compound & space group & case & functional & remark & result \\
\hline
cubic intermetallic Mg2Th & Fd-3m & neutral B at an interstitial site, calculated in a cell of 24 atoms & HSEsol & - & near-Fermi-level density of states (DOS, window half-width ≈ 0.4 eV) 0.726 states/eV per atom \\
ZrTi3V8 & P3m1 & Cr substituting for V (site 1 of 4), 1 in 24 & r2SCAN & - & near-Fermi-level density of states (DOS, window half-width ≈ 0.4 eV) 1.728 states/eV per atom \\
cubic NiGe2 (nickel digermanide) & Fm-3m & neutral H at an interstitial site, calculated in a cell of 24 atoms & EV93 & - & near-Fermi-level density of states (DOS, window half-width ≈ 0.4 eV) 0.364 states/eV per atom \\
cubic Lu4CO3 & Pm-3m & - & PBEsol & - & near-Fermi-level density of states (DOS, window half-width ≈ 0.4 eV) 0.257 states/eV per atom \\
cubic cobalt boride (Co23B6) & Fm-3m & Sb replacing Co (next to 3 B), 1/23 substitution & r²SCAN+rVV10 & - & near-Fermi-level density of states (DOS, window half-width ≈ 0.4 eV) 0.843 states/eV per atom; DOS spin polarization near EF -63.20 %; total spin moment ms of the cell 33.88 μ_B; maximum local spin moment 2.296 μ_B \\
monoclinic titanium molybdenum silicide (Ti2Mo3Si4) & P2_1/c & - & r²SCAN+SOC & - & near-Fermi-level density of states (DOS, window half-width ≈ 0.4 eV) 0.652 states/eV per atom \\
Rh5AuIn4 & P4/mmm & - & PBEsol & - & near-Fermi-level density of states (DOS, window half-width ≈ 0.4 eV) 0.558 states/eV per atom \\
monoclinic Pt4S5Te3 & Pm & neutral Pt vacancy (site 1 of 4), calculated in a cell of 24 atoms & HSE06 & - & near-Fermi-level density of states (DOS, window half-width ≈ 0.4 eV) 0.214 states/eV per atom \\
TaIrAl2 & P4/mmm & - & HSE06 & - & near-Fermi-level density of states (DOS, window half-width ≈ 0.4 eV) 0.195 states/eV per atom \\
NbNi2Al & P63/mmc & Zn substituting for Al, 1 in 8 & r2SCAN & doubtful: the average over energy may be far from the value at the Fermi level itself, and can even change the other way & near-Fermi-level density of states (DOS, window half-width ≈ 0.4 eV) 0.522 states/eV per atom \\
cubic intermetallic HfZrV4 & F-43m & W replacing Hf, 1/4 substitution & WC & - & near-Fermi-level density of states (DOS, window half-width ≈ 0.4 eV) 1.734 states/eV per atom \\
tetragonal scandium iron silicide (ScFe4Si2) & P4_2/mnm & neutral Sc vacancy, calculated in a cell of 28 atoms & HSE06 & - & near-Fermi-level density of states (DOS, window half-width ≈ 0.4 eV) 0.432 states/eV per atom; DOS spin polarization near EF -14.45 %; total spin moment ms of the cell 39.25 μ_B; maximum local spin moment 2.803 μ_B \\
β-diniobium carbide & P-31m & - & PBEsol & - & near-Fermi-level density of states (DOS, window half-width ≈ 0.4 eV) 0.493 states/eV per atom \\
rhombohedral copper gallium phosphide (Cu4GaP10) & R3m & - & MS-PBEl & - & near-Fermi-level density of states (DOS, window half-width ≈ 0.4 eV) 0.339 states/eV per atom \\
trigonal intermetallic NiCuAl3 & P3m1 & - & TPSS & - & near-Fermi-level density of states (DOS, window half-width ≈ 0.4 eV) 0.206 states/eV per atom \\
trigonal intermetallic YPdTl & P31m & - & r2SCAN & - & near-Fermi-level density of states (DOS, window half-width ≈ 0.4 eV) 0.582 states/eV per atom \\
orthorhombic La4Zn4Si3Ge & Imm2 & - & PBEsol & - & near-Fermi-level density of states (DOS, window half-width ≈ 0.4 eV) 0.616 states/eV per atom; polycrystalline shear modulus in the Voigt-Reuss-Hill approximation 60.57 GPa; Hill Young's modulus EH 146.2 GPa; highest phonon frequency at q = 0 for the cell used in the calculation 338.4 cm-1; alloy formation enthalpy from the P63/mmc parent compounds LaZnSi and LaZnGe -0.088 meV/atom; Poisson's ratio νH in the Hill approximation 0.207 \\
monoclinic intermetallic Hf3WAl8 & Cm & neutral Hf vacancy (next to 12 Al, 1 Hf and 3 W), calculated in a cell of 36 atoms & PBEsol & - & near-Fermi-level density of states (DOS, window half-width ≈ 0.4 eV) 0.387 states/eV per atom \\
hexagonal MoN (molybdenum mononitride) & P6_3/mmc & As replacing Mo (site 1 of 2), 1/16 substitution & r²SCAN+SOC & - & near-Fermi-level density of states (DOS, window half-width ≈ 0.4 eV) 0.364 states/eV per atom \\
monoclinic tin silicide (SnSi3) & Pm & - & SCAN & - & near-Fermi-level density of states (DOS, window half-width ≈ 0.4 eV) 0.106 states/eV per atom \\
tetragonal strontium cobalt silicide (SrCoSi) & P4/nmm & - & r²SCAN-L & - & near-Fermi-level density of states (DOS, window half-width ≈ 0.4 eV) 0.605 states/eV per atom \\
Pt3Ge2 & Cmcm & As substituting for Ge (7-fold site), 1 in 12 & r²SCAN+SOC & - & near-Fermi-level density of states (DOS, window half-width ≈ 0.4 eV) 0.385 states/eV per atom \\
tetragonal palladium zinc selenide (Pd8Zn2Se) & P4/mmm & - & r²SCAN+D3(BJ)-ATM & - & near-Fermi-level density of states (DOS, window half-width ≈ 0.4 eV) 0.622 states/eV per atom \\
orthorhombic intermetallic MgInBi & Pnma & neutral In-on-Bi antisite defect, calculated in a cell of 24 atoms & PBEsol & - & near-Fermi-level density of states (DOS, window half-width ≈ 0.4 eV) 0.339 states/eV per atom \\
YAg6Al4 & P-6m2 & Zn substituting for Ag (4-fold site), 1 in 18 & r2SCAN & - & near-Fermi-level density of states (DOS, window half-width ≈ 0.4 eV) 0.290 states/eV per atom \\
orthorhombic titanium silicide (Ti2Si3) & Fmmm & Sb replacing Si (site 1 of 2), 1/18 substitution & r2SCAN & - & near-Fermi-level density of states (DOS, window half-width ≈ 0.4 eV) 0.372 states/eV per atom \\
CoPtNi3Al5 & P4mm & - & PBEsol & - & near-Fermi-level density of states (DOS, window half-width ≈ 0.4 eV) 0.466 states/eV per atom \\
Ag8Al3 & C2/m & neutral Al-on-Ag antisite (site 3 of 4), 33-atom cell & r²SCAN+SOC & - & near-Fermi-level density of states (DOS, window half-width ≈ 0.4 eV) 0.251 states/eV per atom \\
tetragonal intermetallic MoMn2Ga & P4/mmm & - & optB88-vdW & - & near-Fermi-level density of states (DOS, window half-width ≈ 0.4 eV) 1.025 states/eV per atom; DOS spin polarization near EF -25.82 %; maximum local spin moment 0.339 μ_B \\
monoclinic Sn3Ge7Si2 & Cm & Al replacing Ge (site 3 of 7), 1/21 substitution & PBEsol & - & near-Fermi-level density of states (DOS, window half-width ≈ 0.4 eV) 0.124 states/eV per atom \\
triclinic Sn2Si4C3Ge3 & P1 & neutral Si vacancy (site 4 of 4), calculated in a cell of 24 atoms & r2SCAN & - & near-Fermi-level density of states (DOS, window half-width ≈ 0.4 eV) 0.160 states/eV per atom \\
triclinic La4Y2PSb5 & P-1 & - & HSE06 & - & near-Fermi-level density of states (DOS, window half-width ≈ 0.4 eV) 0.100 states/eV per atom \\